Simulation summary

compound & symmetry & method & result \\
\hline
AlAgLa$_6$ & I4/mmm, No. 139 & r2SCAN & unscreened plasma frequency 2.97 eV; Fermi-surface rms average of v$_F$ 3.37 ×10⁵ m/s; figure of merit ρ$_{0λ}$ 20.1 ×10⁻¹⁶ Ω m²; min. plasma freq. 2.77 eV; largest intraband plasma frequency 3.07 eV; resistivity–mean free path product along the best axis 18.3 ×10⁻¹⁶ Ω m² \\
NaGaSi3O8 & P-1 & r2SCAN & hole eff. mass (2° from [111]) 3.0 mₑ; hole eff. mass (17° from [10$\bar{1}$]) 25 mₑ; hole eff. mass (13° from [1$\bar{1}$1]) 35 mₑ \\
C$_{14}$H$_8$N$_2$O$_8$ & P$\bar{1}$, No. 2 & r2SCAN+rVV10 & EFG V$_{zz}$ (N) -6.95 ×10²¹ V/m²; N-site field-gradient asymmetry parameter 0.21; N quadrupolar coupling magnitude 3.44 MHz; N NQR frequency ν$_{NQR}$ (highest line) 2.76 MHz \\
TbGdCs$_2$Te$_4$ & P$\bar{3}$m1, No. 164 & r2SCAN+rVV10 & total magnetization excluding the 4f moments of terbium 0.00 μB per formula unit \\
AuCoGe$_2$ & R$\bar{3}$m, No. 166 & r2SCAN & average Bader volume per Co atom 12.0 Å3; average Bader volume per Au atom 20.4 Å3; average Bader volume per Ge atom 15.9 Å3 \\
In$_3$Ir$_2$Sr$_2$ & C2/m, No. 12 & r2SCAN & 4d-projected local density of states at the Fermi level per eV per strontium atom 0.27; 5d-projected local density of states at the Fermi level per eV per iridium atom 0.34; 5s-projected local density of states at the Fermi level per eV per indium atom 0.040; 5p-projected local density of states at the Fermi level per eV per indium atom 0.32 \\
pyrochlore Ta$_2$Sn$_2$O$_7$ & - & r2SCAN & O 2p PDOS per atom integrated over occupied states 4.9; oxygen 2p band centre (filled states only, valence band top at zero) -4.66 eV \\
C$_{12}$H$_{24}$MnN$_{10}$O$_{10}$ & P$\bar{1}$, No. 2 & r2SCAN+rVV10 & mean atomic volume 8.6 Å³/atom \\